Formula; Case; Functional; Density of states within about 0.2 eV of the Fermi energy [states/eV per atom]; Spin polarisation in the vicinity of the Fermi level [%]; max. atomic spin moment ms [Bohr magnetons]
Nb3W4Mo4; (100) film, about 14 Å thick (on the ordered crystal's own axes), with Co for the outermost W; r²SCAN; 0.695; -7.44; 1.951